compound, system, functional, remark, ΔE_rxn for the ligand-uptake step [eV]
"Cl-covered monoclinic HfO2(-111), 9.2 Cl atoms/nm²", "reaction Hf(OH)* + Cl* + H2O(g) → Hf(OH)2* + HCl(g) at a top Hf atom (originally bonded to 4 O and 3 Cl), A = 1.31 nm² per surface cell", rev-vdW-DF2//r2SCAN+rVV10, not checked against measurements; a state may be metastable; includes the strain of a crowded layer; may include a rearrangement of the surface, -0.27
CuCl2 (001) surface, "reaction Cu* + Cl* + iPrOH(g) → Cu(OiPr)* + HCl(g) at a top Cu atom (originally bonded to 4 Cl), A = 1.67 nm² per surface cell", RPBE//r2SCAN+rVV10, not checked against measurements; a lower magnetic state may exist; its electronic state is in doubt, 1.13
"fluorinated (111) surface of cubic bixbyite Y2O3, 3.1 F atoms/nm²", "reaction Y* + F* + HNMe2(g) → Y(NMe2)* + HF(g) at a top Y atom (originally bonded to 3 O and 3 F), A = 1.94 nm² per surface cell", ωB97M-V//r2SCAN+rVV10, not checked against measurements, 1.99
MgCl2 (10-14) surface, "reaction Mg* + SMe2(g) → Mg(SMe2)* at a top Mg atom (originally bonded to 5 Cl), A = 1.56 nm² per surface cell", RPBE//r2SCAN+rVV10, not checked against measurements, -0.30
InF3 (01-12) surface, "reaction In(N2H4)* + N2H4(g) → In(N2H4)2* at a top In atom (originally bonded to 6 F), A = 1.17 nm² per surface cell", ωB97M-V//r2SCAN+rVV10, not checked against measurements; a state may be metastable, -1.35
(01-12) surface of α-AlF3 at its hexacoordinate site, "reaction AlH2* + F* + SiH4(g) → AlH3* + SiH3F(g) at a top Al atom (originally bonded to 6 F), A = 1.92 nm² per surface cell", RPBE//r2SCAN+rVV10, not checked against measurements, 0.85
"fluorinated anatase TiO2(101), with 10.3 F per nm²", "reaction Ti* + F* + SiI4(g) → TiI* + SiFI3(g) at a top Ti atom (originally bonded to 4 O and 2 F), 1.16 nm² cell", rev-vdW-DF2//r2SCAN+rVV10, not checked against measurements, -0.33
β-ZrF4(100) decorated with a single ZrF4 unit, "reaction Zr(NMe2)2* + F* + HNMe2(g) → Zr(NMe2)3* + HF(g) at the added Zr atom (originally bonded to 6 F), A = 1.54 nm² per surface cell", RPBE//r2SCAN+rVV10, not checked against measurements; a state may be metastable, 1.10
CdF2(111), "reaction Cd(NMe2)* + F* + HNMe2(g) → Cd(NMe2)2* + HF(g) at a top Cd atom (originally bonded to 7 F), 1.50 nm² cell", RPBE//r2SCAN+rVV10, not checked against measurements; a state may be metastable, 1.61
NiF2 (110) surface, "reaction Ni(C2H5)* + F* + C2H6(g) → Ni(C2H5)2* + HF(g) at a top Ni atom (originally bonded to 5 F), A = 1.20 nm² per surface cell", r2SCAN+rVV10, not checked against measurements; electrons also move or pair, 2.47
5-coordinated surface site of ScF3 (100), "reaction Sc* + NMe3(g) → Sc(NMe3)* at a top Sc atom (originally bonded to 5 F), A = 1.62 nm² per surface cell", ωB97M-V//r2SCAN+rVV10, not checked against measurements; includes a rearrangement of the surface, -1.81
amorphous HfOF2 model, "reaction HfI* + F* + SiI4(g) → HfI2* + SiFI3(g) at a top Hf atom (originally bonded to 6 F), A = 1.39 nm² per surface cell", ωB97M-V//r2SCAN+rVV10, not checked against measurements; a state may be metastable; one site of one small amorphous model, -0.22